We ran r²SCAN+rVV10//rev-vdW-DF2 on the reaction SiH3CH3* → SiH2CH3* + H* on Si-terminated tetragonal WSi2(112) precovered with 12.9 O per nm² (1.24 nm² cell) (remark: not checked against measurements; the surface itself rearranges; may include a further rebuilding of the surface) and found that its energy change of the surface reaction, each species adsorbed on its own is -0.24 eV.
We ran HSE06-D3(BJ)//r²SCAN+rVV10 with a CCSD(T) cluster correction on the reaction F* + H* → HF(g) (recombinative desorption) at two top atoms that face each other across a trough (Si-F and Si-H) on otherwise H-covered Si(110) (1.25 nm² cell) (remark: not checked against measurements) and found that its ΔE(ads. products), pre-desorption reaction energy is 3.42 eV.
We ran HSE06-D3(BJ)//r²SCAN+rVV10 on the reaction N-SiH(NMe2)2* + N → N-SiH(NMe2)(NMeCH2)* + NH (hydrogen abstraction by a radical; following N-H* + SiH(NMe2)3 → N-SiH(NMe2)2* + HNMe2; the grafted Si is bonded to one NH of the surface) on β-Si3N4(0001) with 6.0 NH2 and 6.0 NH per nm² (1.50 nm² cell) (remark: not checked against measurements; its electronic state is in doubt) and found that its energy of reaction with all products still adsorbed, relative to the isolated reactants is 0.05 eV and its energy cost of releasing the product molecule from the surface into the gas phase is 0.35 eV.
We ran rev-vdW-DF2 on the reaction Ir(C2H4)2(Cp)* + O* → Ir(C2H4)2* + cyclo[CH(O)CHCHCHCH]* on Ir(211) (remark: this method puts whole depositions too far uphill; an adsorbate's ring lies on the surface, and has nearly left its metal) and found that its energy change of the surface reaction, each species adsorbed on its own is 0.07 eV.
We ran HSE06-D3(BJ)//r²SCAN+rVV10 with a CCSD(T) cluster correction on the reaction O-H* + O-Al(OH)2* → (O)2Al(OH)* + H2O (condensation; following O-H* + AlMe3 → O-AlMe2* + CH4 and then O-AlMe2* + H2O → O-AlMe(OH)* + CH4 and then O-AlMe(OH)* + H2O → O-Al(OH)2* + CH4; the grafted Al is bonded to one O and one OH of the surface) on amorphous SiO2 surface with 4.1 OH groups per square nanometer (1.45 nm² cell) (remark: not checked against measurements; one patch of a glass that a learned potential made) and found that its E(separated products) − E(initial state) is 1.52 eV, its ΔE to the adsorbed products (before desorption) is 0.03 eV and its energy cost of releasing the product molecule from the surface into the gas phase is 1.49 eV.
We ran PBE0-D3(BJ) on r²SCAN+rVV10 geometries on the reaction Si-Si + CH3OH → Si-OCH3 + H-Si of one molecule with one Si-Si bond in amorphous H12Si108 (a-Si:H, 10 at.% H) (at one 2.45 Å bond picked for a low transition state, with the attacked Si bonded to 1 H and 3 Si, and the leaving Si to 4 Si at angles of 109°, 119° and 122° to the bond) (remark: the same calculation in r2SCAN+rVV10 missed its lab check on reaction energies; a learned potential made the glass; some cells of the glass have a lower form; includes a settling of the glass itself) and found that its reaction energy ΔE referenced to the isolated molecule and the bare glass, negative if favorable is -2.01 eV.
We ran HSE06-D3(BJ)//r²SCAN+rVV10 on the etch step (*Ge)(*GeCl)(*Si)SiCl + H(g) → Si-H-Ge, with the radical bridging the two atoms whose bond has parted (H• breaking the Si-Ge back bond, from the Si side) on Si0.5Ge0.5(100)-(2×1), with one Cl on each dimer atom (1.22 nm² cell) (remark: not checked against measurements; a structure isn't fully relaxed; its electronic state is in doubt; one random arrangement of the alloy) and found that its energy of the product relative to the separated reactants is -0.58 eV.
When the reaction SiHCl3* → SiHCl2* + Cl* on Si-terminated tetragonal MoSi2(112) precovered with 6.5 Br per nm² (1.24 nm² cell) is calculated with optB88-vdW//rev-vdW-DF2 (remark: not checked against measurements; the surface itself rearranges; the layer rearranges into a lower form than its reference; the layer rearranges into a higher form than its reference, and a lower one may exist; the layer has a lower arrangement that the search missed), the energy change of the surface reaction, each species adsorbed on its own is 0.23 eV.
We ran RPBE//rev-vdW-DF2 on the elementary step ZrI2(ads) + H(ads) → ZrI(ads) + HI(ads) on D023-ZrAl3(110) (Al termination) (remark: this method puts whole depositions too far uphill) and found that its energy change of the surface reaction, each species adsorbed on its own is 1.77 eV.
We ran rev-vdW-DF2//r²SCAN+rVV10 on the reaction Si2H5* → SiH2* + SiH3* (decomposition of an adsorbed fragment; the group's SiH3 moves to a surface Ge atom that is three or more bonds from its site, and its Si atom bonds to a surface Ge atom that is two bonds from its site) at the two atoms of one dimer (Ge-Si2H5 and Ge-H) on otherwise clean Ge(001)-2×1 (2.56 nm² cell) (remark: not checked against measurements; the reference surface relaxed to a lower form) and found that its ΔE_rxn, product at the best site found is -0.23 eV.
When the reaction Ni(tmeda)(CH3)Cl* + H* → Ni(tmeda)Cl* + CH4* on Al-terminated NiAl(100) (tmeda: tetramethylethylenediamine) is calculated with r²SCAN+rVV10//rev-vdW-DF2 (remark: this method puts whole depositions too far uphill; a bond is so stretched that an adsorbate may be little more than its pieces), the energy change of the surface reaction, each species adsorbed on its own is -0.64 eV.
When the reaction Al(CH3)(Cp)* → Al(CH3)* + (Cp)* on Al/Cu-terminated η2-CuAl(001) (axes b < c < a) is calculated with r²SCAN+rVV10//rev-vdW-DF2 (remark: this method puts whole depositions too far uphill), the energy change of the surface reaction, each species adsorbed on its own is -0.29 eV.
We ran r²SCAN+rVV10//rev-vdW-DF2 on the splitting of surface-bound HCHO into surface-bound CH2 and one O adatom on Ru(0001) with C6H5C2H5 preadsorbed at an areal density of 1.3 nm⁻² (1.59 nm² cell, PhEt: ethylbenzene) (remark: not checked against measurements) and found that its energy change of the surface reaction, each species adsorbed on its own is -1.15 eV.
We ran r²SCAN+rVV10//rev-vdW-DF2 on the elementary step SiH2OC(CH3)(CHC(CH3)(O))* → SiHOC(CH3)(CHC(CH3)(O))* + H* over the Rh(100) slab (remark: not checked against measurements) and found that its energy change of the surface reaction, each species adsorbed on its own is -1.15 eV.
We ran r²SCAN+rVV10//rev-vdW-DF2 on the reaction Ni(CH2CHCH2)(Cp)* + H* → Ni(Cp)* + CH3CHCH2* on Al-terminated Ni2Al3(10-11) (remark: this method puts whole depositions too far uphill) and found that its energy change of the surface reaction, each species adsorbed on its own is -3.54 eV.
We ran optB88-vdW//rev-vdW-DF2 on dissociation of adsorbed SiF2I2 into SiFI2* and F* on Si-terminated Mo5Si3(110) (remark: not checked against measurements) and found that its energy change of the surface reaction, each species adsorbed on its own is -0.83 eV.
When the reaction CH3C(CH3)C(CH3)CH3* → CH3C(CH2)C(CH3)CH3* + H* on Al/Ru-terminated RuAl(110) is calculated with RPBE//rev-vdW-DF2 (remark: not checked against measurements), the energy change of the surface reaction, each species adsorbed on its own is -0.50 eV.
We ran rev-vdW-DF2 on the reaction Al(CH3)3* → Al(CH3)2* + CH3* on Al-terminated θ-CuAl2(001) precovered with 2.2 hfac per nm² (1.83 nm² cell, hfac: hexafluoroacetylacetonate) (remark: this method puts whole depositions too far uphill; the layer rearranges into a lower form than its reference; the surface itself rearranges; the layer has a lower arrangement that the search missed; the search may have missed a lower arrangement of the layer) and found that its energy change of the surface reaction, each species adsorbed on its own is -0.46 eV.
When the reaction HfH(cyclo[CCHCHCHCH])* → HfH* + cyclo[CCHCHCHCH]* on Hf/N-terminated HfN(100) is calculated with optB88-vdW//rev-vdW-DF2 (remark: this method puts whole depositions too far uphill), the energy change of the surface reaction, each species adsorbed on its own is 1.69 eV.
We ran RPBE//r²SCAN+rVV10 on the reaction PH3(g) → PH2* + H* (dissociative adsorption; PH2 goes to the In atom and H to the As atom) at two bonded surface atoms (bare In and bare As) on clean GaAs(110) (1.35 nm² cell) (remark: not checked against measurements) and found that its E(product) − E(separated reactants) is 0.06 eV.
When the reaction Si-CH3 + HBr → Si-Br + CH4 of one molecule with one Si-CH3 bond in porous organosilicate glass (SiCOH) with two methyl groups to three Si (modelled as Si27C18O45H54) (at one 1.84 Å bond picked for a low product, with the attacked Si bonded to 3 O and 1 C, and the leaving C to 3 H and 1 Si at angles of 110°, 111° and 111° to the bond) is calculated with rev-vdW-DF2 on r²SCAN+rVV10 geometries (remark: the same calculation in r2SCAN+rVV10 missed its lab check on reaction energies; the glass is a bond-switching model), the energy of reaction (referenced to the free gas and pristine glass, with the byproduct desorbed to the gas phase, negative when favorable) is -0.99 eV.
When the reaction Ge-Se + HF → Ge-F + H-Se of one molecule with one Ge-Se bond in vitreous GeSe2 (mean over 3 typical bonds) is calculated with r²SCAN+rVV10 (remark: this method missed its lab check on reaction energies; a learned potential made the glass; at some sites it includes a lasting rearrangement of the glass), the reaction energy ΔE referenced to the isolated molecule and the bare glass, negative if favorable is 0.27 eV.
When the reaction CoCl2* + SiCl3* → CoCl* + SiCl4* on the Co/Si-terminated CoSi2(110) surface is calculated with optB88-vdW//rev-vdW-DF2 (remark: this method puts whole depositions too far uphill), the energy change of the surface reaction, each species adsorbed on its own is 0.20 eV.
We ran rev-vdW-DF2 on the decomposition of surface-bound N2H4 to surface-bound NH2NH and H on Mo(321) with 10.8 coadsorbed F atoms per nm² (cell cross-section 1.11 nm^2) (remark: not checked against measurements; the layer rearranges into a higher form than its reference, and a lower one may exist) and found that its energy change of the surface reaction, each species adsorbed on its own is -0.35 eV.